Calculated properties

r2SCAN predicts that a Ni substitutional on Al in ordered AlSb<sub>0.125</sub>As<sub>0.875</sub> in F-43m, No. 216 (ordered alloy, 16e site, 3 As + 1 Sb neighbours at a mean 2.49 Å) (remark: this charge state isn't settled) has a Q<sub>Bader</sub>(Ni), q = +1 of 0.13 e and a Q<sub>Bader</sub>(Ni), q = 0 of 0.22 e.